Calculated properties

Task: estimate the transition-state theory on RPBE//r²SCAN+rVV10 result for the reaction O-H* + Si3H8 → O-SiH2(SiH3)* + SiH4 (first ligand exchange) on α-cristobalite SiO$_{2}$(101) surface with 4.9 single silanol groups/nm² (cell area 1.63 nm²) (remark: r2SCAN+rVV10 missed its lab check on barriers).
Answer: log10 reaction rate (s⁻¹ per free site, from the gas, 1 Torr, 100 °C) -26.8, log10 reaction rate (s⁻¹ per free site, from the gas, 1 Torr, 200 °C) -21.1, log10 reaction rate (s⁻¹ per free site, from the gas, 1 Torr, 300 °C) -17.3 and log10 reaction rate (s⁻¹ per free site, from the gas, 1 Torr, 400 °C) -14.6

Task: estimate the PBEsol ΔSCF on r²SCAN geometries result for a substitutional Y impurity at the Zr site complexed with a H interstitial in ZrSiO$_{4}$ [I4$_{1}$/amd] (charge 0, atom: O with 1 H at 0.99 Å, 1 Si at 1.70 Å, 1 Zr at 2.33 Å and 1 Y at 2.52 Å, 1.0 Å from the defect) (remark: such values missed their lab check).
Answer: O 1s binding energy shift with respect to the pristine bulk 2.25 eV